DFT results

Within DFT-HSE06, the N_O substitutional defect in an Pt(111)/amorphous ZrO2/Pt(111) metal-insulator-metal stack (N = 9.9×10¹³ cm⁻², 1.0 Å from the electrode's outermost plane at interface 1, site with 1 Pt and 3 Zr bonds) (remark: one site in one model; the defect moves or rebonds away from this site; includes a wider rearrangement of the stack; its own relaxation would lower it; run without spin; not checked against measurements) is found to have a formation energy at the metal gate Fermi level, chemical potentials from N2 and O2 molecules of 2.16 eV.
The hexagonal stacking band of 4 layers on (111) in aluminum monophosphide (No. 216) (for the two interfaces together) was studied in PBEsol on r2SCAN geometries (remark: not checked against measurements), where its planar fault energy equals 27.3 mJ/m².
Within one-shot HSE06 on r2SCAN+rVV10 orbitals and geometries, a free-standing (101) film of 8 cation layers cut from polar orthorhombic (Pca21) HfO2 (polar axis c, bare) (remark: not checked against measurements; it may have no barrier to the lower form; only metastable; the k-mesh can miss a band edge) is found to have an ionization potential of the positively poled surface of 4.89 eV, an IP on the negative side of the polarization of 7.52 eV, a depth of the conduction band minimum below the vacuum level of the positive polar face of 1.60 eV, a P− surface electron affinity of 4.23 eV and a calculated bandgap energy (counting any surface states) of 3.29 eV.
Within vdW-DF2, SiMe3(OMe) adsorbed on bare Mo(110) (undissociated, 0.89 molecules/nm²) (remark: the same calculation in r2SCAN+rVV10 missed its lab check) is found to have an adsorption energy, negative when adsorption is favourable of -0.54 eV.
The reaction RuCpEt(CO)2 → Ru(C5H5)Et(CO)* + CO* (RuCpEt(CO)2 = dicarbonyl(cyclopentadienyl)(ethyl)ruthenium) on Ru (0001), bare (1.01 nm² supercell) was studied in rev-vdW-DF2//r2SCAN+rVV10 (remark: r2SCAN+rVV10 missed its lab check on barriers), where its ΔE‡ (from the adsorbed state) equals 0.06 eV and its ΔE‡ relative to the separated reactants equals -2.65 eV.
A native oxygen interstitial in alpha-quartz silicon(IV) oxide (No. 154) (spin magnetic moments of 1 and 0 μB in charge states -1 and -2, respectively, metastable in charge state -2) was studied in r2SCAN + one-dimensional multiphonon theory with HSE06 coupling (remark: the carrier changes its orbital on the way; the repulsion is overstated; depends on where the coupling is taken; such values missed their lab check badly, and real capture can be far faster), where its σ_n(T = 300 K) for direct multiphonon capture of an electron at a defect of charge -1 equals 3.2e-19 cm².
Within r2SCAN+rVV10, a Cl atom (bonded to Al of the surface; Cl-surface Al 2.12 Å) of reacted SiH2Cl2 (split into SiH2 (on O) and 2 × Cl (on Al)) on clean α-Al2O3(0001) surface (adsorption density 0.73 nm⁻²) (remark: other products may be lower) is found to have a perpendicular height above the outermost heavy atom of the adsorbate-free substrate of 2.6 angstrom.
Within CCSD(T)//ωB97X-D3(BJ), the reaction InI3(g) + e⁻ → InI2⁺(g) + I(g) + 2e⁻ (remark: not checked against measurements) is found to have a thermodynamic threshold energy at 0 K of 9.90 eV.